Calculated properties

Task: estimate the r2SCAN result for AlTi2B2N2 in R-3m (spin-orbit: if heavy).
Answer: phonon-limited resistivity at 300 K along the best direction in r2SCAN, with any correction for spin-orbit coupling 9.67 μΩ cm, ratio of the highest to the lowest resistivity by direction in r2SCAN, with any correction for spin-orbit coupling 4.08, phonon-limited resistivity at 77 K by Ziman's formula 0.42 μΩ cm, rise of the phonon-limited resistivity with temperature at 300 K in r2SCAN, with any correction for spin-orbit coupling 0.501 % per K, Drude lifetime of the electrons at 300 K in r2SCAN, with any correction for spin-orbit coupling 19.9 fs and plasma energy in r2SCAN, with any correction for spin-orbit coupling 4.36 eV

Q: What does r2SCAN give for La3CuO (lanthanum copper oxide) in Pnma (spin-orbit: if heavy)?
A: The phonon-limited resistivity at 300 K along the best direction in r2SCAN, with any correction for spin-orbit coupling is 127.94 μΩ cm, the ratio of the highest to the lowest resistivity by direction in r2SCAN, with any correction for spin-orbit coupling is 1.37, the phonon-limited resistivity at 77 K by Ziman's formula in r2SCAN, with any correction for spin-orbit coupling is 31.67 μΩ cm, the rise of the phonon-limited resistivity with temperature at 300 K in r2SCAN, with any correction for spin-orbit coupling is 0.345 % per K, the Drude lifetime of the electrons at 300 K in r2SCAN, with any correction for spin-orbit coupling is 7.7 fs and the plasma energy in r2SCAN, with any correction for spin-orbit coupling is 2.06 eV.

Q: What does r2SCAN give for Pd3S2 (palladium sulfide) in R32 (spin-orbit: if heavy)?
A: The phonon-limited resistivity at 300 K along the best direction in r2SCAN, with any correction for spin-orbit coupling is 31.87 μΩ cm, the ratio of the highest to the lowest resistivity by direction in r2SCAN, with any correction for spin-orbit coupling is 1.07, the phonon-limited resistivity at 77 K by Ziman's formula is 4.87 μΩ cm, the rise of the phonon-limited resistivity with temperature at 300 K in r2SCAN, with any correction for spin-orbit coupling is 0.372 % per K, the Drude lifetime of the electrons at 300 K in r2SCAN, with any correction for spin-orbit coupling is 14.1 fs and the plasma energy in r2SCAN, with any correction for spin-orbit coupling is 3.22 eV.

Q: What does r2SCAN give for Ni5ZnAl3Ge in R3m (spin-orbit: if heavy)?
A: The phonon-limited resistivity at 300 K along the best direction in r2SCAN, with any correction for spin-orbit coupling is 10.00 μΩ cm, the ratio of the highest to the lowest resistivity by direction in r2SCAN, with any correction for spin-orbit coupling is 1.36, the phonon-limited resistivity at 77 K by Ziman's formula in r2SCAN, with any correction for spin-orbit coupling is 1.80 μΩ cm, the rise of the phonon-limited resistivity with temperature at 300 K in r2SCAN, with any correction for spin-orbit coupling is 0.361 % per K, the Drude lifetime of the electrons at 300 K in r2SCAN, with any correction for spin-orbit coupling is 11.1 fs and the plasma energy in r2SCAN, with any correction for spin-orbit coupling is 6.34 eV.

Q: What does r2SCAN give for YCu2Si2 in I4/mmm (spin-orbit: if heavy)?
A: The phonon-limited resistivity at 300 K along the best direction in r2SCAN, with any correction for spin-orbit coupling is 9.27 μΩ cm, the ratio of the highest to the lowest resistivity by direction in r2SCAN, with any correction for spin-orbit coupling is 1.07, the phonon-limited resistivity at 77 K by Ziman's formula in r2SCAN, with any correction for spin-orbit coupling is 1.22 μΩ cm, the rise of the phonon-limited resistivity with temperature at 300 K in r2SCAN, with any correction for spin-orbit coupling is 0.388 % per K, the Drude lifetime of the electrons at 300 K in r2SCAN, with any correction for spin-orbit coupling is 19.4 fs and the plasma energy in r2SCAN, with any correction for spin-orbit coupling is 5.10 eV.

Task: estimate the r2SCAN result for Nb2AsSe in P-6m2 (spin-orbit: if heavy).
Answer: phonon-limited resistivity at 300 K along the best direction in r2SCAN, with any correction for spin-orbit coupling 13.33 μΩ cm, ratio of the highest to the lowest resistivity by direction in r2SCAN, with any correction for spin-orbit coupling 1.65, phonon-limited resistivity at 77 K by Ziman's formula 2.32 μΩ cm, rise of the phonon-limited resistivity with temperature at 300 K in r2SCAN, with any correction for spin-orbit coupling 0.374 % per K, Drude lifetime of the electrons at 300 K in r2SCAN, with any correction for spin-orbit coupling 13.8 fs and plasma energy in r2SCAN, with any correction for spin-orbit coupling 4.42 eV

Q: What does r2SCAN give for Y4N3 (yttrium nitride) in R-3m (spin-orbit: if heavy)?
A: The phonon-limited resistivity at 300 K along the best direction in r2SCAN, with any correction for spin-orbit coupling is 21.46 μΩ cm, the ratio of the highest to the lowest resistivity by direction in r2SCAN, with any correction for spin-orbit coupling is 6.02, the phonon-limited resistivity at 77 K by Ziman's formula is 2.26 μΩ cm, the rise of the phonon-limited resistivity with temperature at 300 K in r2SCAN, with any correction for spin-orbit coupling is 0.437 % per K, the Drude lifetime of the electrons at 300 K in r2SCAN, with any correction for spin-orbit coupling is 20.4 fs and the plasma energy in r2SCAN, with any correction for spin-orbit coupling is 2.84 eV.

Q: What does r2SCAN give for diniobium nitride in Pnnm (spin-orbit: if heavy)?
A: The phonon-limited resistivity at 300 K along the best direction in r2SCAN, with any correction for spin-orbit coupling is 17.10 μΩ cm, the ratio of the highest to the lowest resistivity by direction in r2SCAN, with any correction for spin-orbit coupling is 1.61, the phonon-limited resistivity at 77 K by Ziman's formula in r2SCAN, with any correction for spin-orbit coupling is 2.47 μΩ cm, the rise of the phonon-limited resistivity with temperature at 300 K in r2SCAN, with any correction for spin-orbit coupling is 0.401 % per K, the Drude lifetime of the electrons at 300 K in r2SCAN, with any correction for spin-orbit coupling is 8.2 fs and the plasma energy in r2SCAN, with any correction for spin-orbit coupling is 5.23 eV.

Q: What does r2SCAN give for ZrNbCuSi2As2 in P4/nmm (spin-orbit: if heavy)?
A: The phonon-limited resistivity at 300 K along the best direction in r2SCAN, with any correction for spin-orbit coupling is 38.75 μΩ cm, the ratio of the highest to the lowest resistivity by direction in r2SCAN, with any correction for spin-orbit coupling is 3.96, the phonon-limited resistivity at 77 K by Ziman's formula in r2SCAN, with any correction for spin-orbit coupling is 5.61 μΩ cm, the rise of the phonon-limited resistivity with temperature at 300 K in r2SCAN, with any correction for spin-orbit coupling is 0.393 % per K, the Drude lifetime of the electrons at 300 K is 13.3 fs and the plasma energy in r2SCAN is 2.67 eV.

Task: estimate the r2SCAN result for Mg4GaB4N in P-3m1 (spin-orbit: if heavy).
Answer: phonon-limited resistivity at 300 K along the best direction in r2SCAN, with any correction for spin-orbit coupling 28.71 μΩ cm, ratio of the highest to the lowest resistivity by direction in r2SCAN, with any correction for spin-orbit coupling 5.44, phonon-limited resistivity at 77 K by Ziman's formula in r2SCAN, with any correction for spin-orbit coupling 7.25 μΩ cm, rise of the phonon-limited resistivity with temperature at 300 K 0.388 % per K, Drude lifetime of the electrons at 300 K in r2SCAN, with any correction for spin-orbit coupling 5.2 fs and plasma energy in r2SCAN, with any correction for spin-orbit coupling 4.86 eV

Q: What does r2SCAN give for In2PS in P-6m2 (spin-orbit: if heavy)?
A: The phonon-limited resistivity at 300 K along the best direction in r2SCAN, with any correction for spin-orbit coupling is 31.42 μΩ cm, the ratio of the highest to the lowest resistivity by direction in r2SCAN, with any correction for spin-orbit coupling is 1.12, the phonon-limited resistivity at 77 K by Ziman's formula in r2SCAN, with any correction for spin-orbit coupling is 4.44 μΩ cm, the rise of the phonon-limited resistivity with temperature at 300 K in r2SCAN, with any correction for spin-orbit coupling is 0.371 % per K, the Drude lifetime of the electrons at 300 K in r2SCAN, with any correction for spin-orbit coupling is 8.2 fs and the plasma energy in r2SCAN, with any correction for spin-orbit coupling is 4.27 eV.

Task: estimate the r2SCAN result for Sc4GeAs3 in Cmmm (spin-orbit: if heavy).
Answer: phonon-limited resistivity at 300 K along the best direction in r2SCAN, with any correction for spin-orbit coupling 22.26 μΩ cm, ratio of the highest to the lowest resistivity by direction in r2SCAN, with any correction for spin-orbit coupling 1.23, phonon-limited resistivity at 77 K by Ziman's formula in r2SCAN, with any correction for spin-orbit coupling 3.44 μΩ cm, rise of the phonon-limited resistivity with temperature at 300 K in r2SCAN, with any correction for spin-orbit coupling 0.373 % per K, Drude lifetime of the electrons at 300 K in r2SCAN, with any correction for spin-orbit coupling 18.3 fs and plasma energy in r2SCAN, with any correction for spin-orbit coupling 3.25 eV

Q: What does r2SCAN give for RhRuZrY4N in Cc?
A: The phonon-limited resistivity at 300 K along the best direction in r2SCAN, with any correction for spin-orbit coupling is 134.96 μΩ cm.

Q: What does r2SCAN give for intermetallic PdCuBe4 in F-43m (spin-orbit: if heavy)?
A: The phonon-limited resistivity at 300 K along the best direction in r2SCAN, with any correction for spin-orbit coupling is 7.03 μΩ cm, the ratio of the highest to the lowest resistivity by direction in r2SCAN, with any correction for spin-orbit coupling is 1.00, the phonon-limited resistivity at 77 K by Ziman's formula in r2SCAN, with any correction for spin-orbit coupling is 0.57 μΩ cm, the rise of the phonon-limited resistivity with temperature at 300 K is 0.465 % per K, the Drude lifetime of the electrons at 300 K in r2SCAN, with any correction for spin-orbit coupling is 17.1 fs and the plasma energy in r2SCAN, with any correction for spin-orbit coupling is 6.37 eV.

Task: estimate the r2SCAN result for LiTi6C5O2 in R-3m (spin-orbit: if heavy).
Answer: phonon-limited resistivity at 300 K along the best direction in r2SCAN, with any correction for spin-orbit coupling 21.87 μΩ cm, ratio of the highest to the lowest resistivity by direction in r2SCAN, with any correction for spin-orbit coupling 51.15, phonon-limited resistivity at 77 K by Ziman's formula in r2SCAN, with any correction for spin-orbit coupling 1.37 μΩ cm, rise of the phonon-limited resistivity with temperature at 300 K 0.535 % per K, Drude lifetime of the electrons at 300 K in r2SCAN, with any correction for spin-orbit coupling 17.1 fs and plasma energy in r2SCAN, with any correction for spin-orbit coupling 2.97 eV

Task: estimate the r2SCAN result for Sc4NiB6 (scandium nickel boride) in Cmmm (spin-orbit: if heavy).
Answer: phonon-limited resistivity at 300 K along the best direction in r2SCAN, with any correction for spin-orbit coupling 9.79 μΩ cm, ratio of the highest to the lowest resistivity by direction in r2SCAN, with any correction for spin-orbit coupling 4.18, phonon-limited resistivity at 77 K by Ziman's formula 1.00 μΩ cm, rise of the phonon-limited resistivity with temperature at 300 K in r2SCAN, with any correction for spin-orbit coupling 0.481 % per K, Drude lifetime of the electrons at 300 K in r2SCAN, with any correction for spin-orbit coupling 16.0 fs and plasma energy in r2SCAN, with any correction for spin-orbit coupling 4.55 eV